Task: estimate the PBEsol on r²SCAN+rVV10 geometries result for a free-standing ZrO2 slab (parent phase: monoclinic P21/c, orientation: (001), cation layers: 6) (p(2×1), clean surfaces, 2 substitutional Sc at Zr sites with 1 O vacancy per 54 Å² cell, dopants in the middle of the film) (remark: not checked against measurements; the doped film is only metastable; includes a rearrangement of a face).
Answer: Sc dopant solution energy vs. bixbyite Sc2O3 taken in and monoclinic ZrO2 expelled 0.607 eV per Sc and magnitude of the doping-induced change in the vacuum-level step 0.24 eV